Simulation summary

| Formula | Space group | Theory | Highest Stoner factor |
|---|---|---|---|
| CaIrAl2 | No. 63 | linear response in LDA | 0.34 |